Calculations on PuCo2Si2 [Fmmm] with GAM yield a DOS near EF (about ±0.4 eV) of 1.676 states/eV per atom and a largest on-site spin moment of 4.996 Bohr magnetons.

Calculations on Sr5N2Se2 [C2/m, no. 12] with HSE06 yield a calculated bandgap energy of 1.5 eV.

With HSEsol, we obtain for a Cl_F center (site 3 of 3) in α-uranium oxytetrafluoride (1 out of 24) a calculated width of the largest electronic gap close to EF of 3.846 eV and a calculated gap between the highest occupied and lowest unoccupied levels of 3.846 eV.

Calculations on a neutral V_Ca center (20-fold site) in Ga2Cu7Ca3 [C2/m, no. 12] (relative to the pure elements, supercell of 36 atoms) with r2SCAN yield a formation energy E_f of 1.5 eV.

With PBEsol+DMFT, we obtain for a CrLiCs2Br6(10-10) slab [P-3m1, no. 164] (film 6.4 angstroms in thickness) a largest persistent d-electron local moment in the paramagnet of 3.163 Bohr magnetons and a largest equal-time local magnetic moment of any d shell of 3.332 Bohr magnetons.

Calculations on PdVTe4 [Cm, no. 8] with optB86b-vdW (remark: doubtful: it includes the strain energy of another functional's geometry) yield a formation energy of -0.3 eV per atom.

Calculations on Y3SeS2 [P-3m1, no. 164] with HSE12 yield a DOS near EF (about ±0.4 eV) of 0.405 states/eV per atom.

With PBEsol, we obtain for a Sc2SbSe(11-20) slab [R-3m, no. 166] (film 9.9 angstroms in thickness) a work function φ of 3.7 eV.

Calculations on a S_O center (next to 4 V) in V2Si2O7 [Fd-3m, no. 227] (1 out of 28) with r2SCAN yield a unit cell dimension a of 9.258 Å, an average of the 4 shortest interatomic distances from the doping site of 2.238 Å and a volumetric strain based on volume per atom of 4.750 %.

Calculations on the (100) surface of Ti2Ni2CuAl5 [P4/mbm] (8.7 Å film) with HSE12 yield a calculated bandgap energy of 0.0 eV.

With PET-OMat-S (machine-learned potential), we obtain for a Mn_Sc center (site 3 of 5) in ordered Sc3Ga0.25Al0.75 [P4/mmm, no. 123] (1 out of 24) a substitution energy of 0.5 eV.

Calculations on a (100) film of BeTl2SiTe4 (about 8 Å thick (on the ordered crystal's own axes), with Se for the outermost Te) with PBEsol yield an ionisation energy of 5.7 eV.

With r2SCAN, we obtain for a Mn_Fe center in FeRuSrO6 [P312, no. 149] (1 out of 6) a unit cell dimension a of 5.014 Å, a cell length c of 5.421 Å, an average of the 6 shortest interatomic distances from the doping site of 1.891 Å and a volumetric strain based on volume per atom of 0.058 %.

With r2SCAN, we obtain for a neutral O vacancy (4-fold site) in Sc6NbO12 [R-3] (38-atom cell, from the pure elements) a formation energy E_f of -0.7 eV.

With r2SCAN, we obtain for the (10-10) surface of NbV5 [P-3m1] (11.1 Å film) a work function φ of 3.9 eV.

Calculations on Al9CuMoW [P312, no. 149] with r2SCAN+D3(BJ) yield a DOS near EF (about ±0.4 eV) of 0.446 states/eV per atom.